Simulation summary

We ran transition-state theory on HSE06-D3(BJ)//r2SCAN+rVV10 on the reaction N-H* + HfCp(NMe2)3 → N-Hf(C5H5)(NMe2)2* + HNMe2 (HfCp(NMe2)3 = (cyclopentadienyl)tris(dimethylamido)hafnium) at a full inhibitor layer of CF3COOH (bound by CF3COOH + NH2* → C2O2F3* + NH3; 3.4 per nm²), less one molecule per cell, on amorphous Si₃N₄ with surface densities of 4.3 NH₂ and 4.3 NH per nm² (1.16 nm² periodic slab, gas held at 10 Pa) (remark: not checked against measurements; an unconfirmed saddle; its edge-sharing tetrahedra may be unusually reactive; one patch of a glass that a learned potential made; the slab has a lower form; with estimated vibrations) and found that its log10 of the net turnover frequency in s⁻¹ at 150 °C, neglecting competing reactions is -16.7, its log10 of the net turnover frequency in s⁻¹ at 250 °C, neglecting competing reactions is -14.7 and its log10 of the net turnover frequency in s⁻¹ at 350 °C, neglecting competing reactions is -13.4. We ran HISS on P_O in corundum (alumina) (net spin moment: 0 μB for charge +3, 1 μB for charge +2, metastable defect configuration for charge +3) (remark: it has rearranged away from the named sites; one charge is never the lowest (negative U); such values missed their lab check) and found that its emission FWHM at 0 K for electron capture in charge state +3 is 0.78 eV and its emission FWHM at 0 K for hole capture in charge state +2 is 0.68 eV. When a Ga atom (bonded to 5 O; 3.92 Å from the defect) at an O vacancy holding one H (charge +1; as H on metal; the missing O was bonded to 3 In and 1 Ga; nearest metals Ga at 1.9 Å, In at 2.2 Å, In at 2.4 Å, In at 2.6 Å and Zn at 3.3 Å) in low-density non-crystalline InGaZnO₄ (mass density 5.53 g/cm³) is calculated with DFT-r2SCAN (remark: such values missed their lab check; a learned potential made the glass; includes a lasting rearrangement of the glass), the quadrupole interaction constant C_Q of the ⁷¹Ga nucleus is 14.6 MHz and the η (EFG) is 0.63. We ran scalar-relativistic ωB97M-V on an isolated pair of neutral Ne and Os atoms (lowest electronic state found, relative to the separate atoms) (remark: not checked against measurements) and found that its interaction potential at an internuclear distance of 0.25 Å is 7267.0 eV, its interaction potential at an internuclear distance of 0.3 Å is 4653.4 eV, its interaction potential at an internuclear distance of 0.35 Å is 3098.6 eV, its interaction potential at an internuclear distance of 0.4 Å is 2149.3 eV, its interaction potential at an internuclear distance of 0.45 Å is 1536.5 eV and its interaction potential at an internuclear distance of 0.5 Å is 1117.3 eV. When a Ga_Si-Hᵢ pair in low quartz (silica) (charge +1, spin 1/2, about C1 symmetry, nucleus: Si with 4 O at 1.58 to 1.70 Å, 1.7 Å from the atom with the most spin) is calculated with PBEsol on HSE06 geometries (remark: HSE06, which gave the structure, may spread the hole too far), the N↑ − N↓ in the atom's Voronoi cell is -0.009 electrons. We ran ωB97X-D3(BJ) on gaseous Ge2H6⁻ (doublet, anion of: digermane) (remark: the ion is at best metastable) and found that its zero-point vibrational energy is 1.117 eV, its lowest harmonic vibrational frequency is 134 cm⁻¹ and its ω_max (harmonic) is 1992 cm⁻¹. We ran PBEsol on rescaled r2SCAN geometries on a freestanding 1.17 nm thick membrane with (101̄0) surface orientation, made of ruthenium (Ru) (P6₃/mmc) (atomic layers: 10, termination: Ru on both faces, cut 0.78 Å above the adjacent layer, top-face adsorbate: ordered N, 8.7 at./nm², temperature: 300 K, transport direction: [12̄10]) (remark: not checked against measurements; functionals differ widely on its moments) and found that its G_ball/W (ΔEF = -0.2 eV) is 16.1 G₀/nm, its G_ball/W (ΔEF = -0.1 eV) is 17.3 G₀/nm, its G_ball/W (ΔEF = +0.1 eV) is 17.8 G₀/nm and its G_ball/W (ΔEF = +0.2 eV) is 19.3 G₀/nm. We ran LAK on r2SCAN geometries on a Ga atom (bonded to 4 O; 3.07 Å from the defect) at an O vacancy holding one H (charge +1; as H on metal; the missing O was bonded to 2 In and 2 Zn; nearest metals Zn at 1.9 Å, In at 2.1 Å, In at 2.9 Å, Zn at 3.1 Å and Ga at 3.1 Å) in amorphous In-Ga-Zn oxide (In:Ga:Zn = 3:1:2) (remark: such values missed their lab check; a learned potential made the glass) and found that its quadrupole interaction constant C_Q of the ⁷¹Ga nucleus is 15.6 MHz. When the complex formation equilibrium C₇H₆N₂ + [Zn(H₂O)₆]²⁺ ⇌ [Zn(C₇H₆N₂)(H₂O)₅]²⁺ + H₂O in aqueous medium (ligand, in any protonation state: benzimidazole) is calculated with ωB97M-V/SMD//B3LYP-D4 with no outer waters (remark: this method missed its lab check; the method's mean absolute error on like measurements is 8.1 log units), the base-10 logarithm of the binding constant K at 25 °C is 2.3 and the standard Gibbs energy of reaction (ΔrG°) at 25 °C is -13.0 kJ/mol. When GaN (P63mc) (wurtzite structure, in tension along [2-1-13], other stresses relaxed) is calculated with DFT-r2SCAN, the transverse strain ε_[011̄0] under an applied tensile strain of 15% is -1.5 %, the transverse strain ε_[011̄0] under an applied tensile strain of 17.5% is -1.5 %, the transverse strain ε_[011̄0] under an applied tensile strain of 20% is -1.4 %, the transverse strain ε_[011̄0] under an applied tensile strain of 21.2% is -1.3 % and the transverse strain ε_[011̄0] under an applied tensile strain of 22.5% is -0.7 %. When originally adsorbate-free Si(100) with buckled dimer rows in p(2×2) order, with 3.4 H nm⁻² added by adsorption (1.18 nm² supercell) is calculated with r2SCAN+rVV10 (remark: from a provisional projection), the mean H-Si ICOHP for added H bonded to 1 Si is -6.10 eV and the mean H-Si bond order (ICOBI) for added H bonded to 1 Si is 0.94. We ran HSE06 on r2SCAN geometries on a Zn atom (bonded to 4 O; 3.56 Å from the defect) at interstitial H (charge +1; as a hydroxyl; nearest metals Ga at 2.3 Å, Zn at 2.4 Å, Ga at 2.5 Å, Ga at 2.9 Å and In at 3.3 Å) in In-Ga-Zn oxide (amorphous, 2:1:2 metal atomic ratio) (remark: such values missed their lab check; a learned potential made the glass; includes a lasting rearrangement of the glass) and found that its zinc-67 quadrupolar coupling C_Q is 25.7 MHz. We ran HSE06 ΔSCF on r2SCAN+rVV10 geometries on a C atom (in C4H9S; bonded to 2 H and 2 C; one of 2 alike) of reacted BuSH (split into C4H9S (on Zr) and H (on O)) on hydroxylated (1̄11) surface of monoclinic ZrO₂ with 4.5 bridging OH groups per nm² (adsorption density 0.75 nm⁻²) (remark: not checked against measurements; other products may be lower) and found that its core-level C 1s binding-energy shift (relative to C bonded to 2 H and 2 C in gaseous BuSH, 1.52 and 1.53 Å from its heavy neighbours) is -1.50 eV. When Sb-for-Sn substitution in a freestanding 1T-phase SnS₂ monolayer is calculated with r2SCAN+rVV10 (remark: not checked against measurements), the formation energy of the neutral defect relative to solid Sb and α-Sn is 1.28 eV. When Er on Ge's site in GeSi3 (P-4m2) (an ordered alloy, with chemical potentials relative to the elements of 0 eV for Er and 0 eV for Ge) is calculated with r2SCAN with HSE06 band edges (remark: not converged with the cell's size; the guest's 4f shell is frozen; not checked against measurements), the formation energy E_f of the defect with charge 0 for a Fermi level at the top of the valence band is 2.64 eV, the formation energy E_f of the defect with charge -1 for a Fermi level at the top of the valence band is 2.83 eV, the formation energy E_f of the defect with charge -2 for a Fermi level at the top of the valence band is 4.31 eV and the defect formation energy E^f for a mid-gap Fermi level is 2.37 eV. We ran rev-vdW-DF2 on gallium substituting for a single nickel atom 4.4 Å beneath the nickel-terminated (100) surface of delta-Ni₂Si (b < a < c setting) (remark: this method missed its lab check on pure metals; the clean slab may be magnetic) and found that its E_f(Ga_Ni) vs. GaH₃(g) − 3/2 H₂(g) and FM solid Ni is -0.07 eV.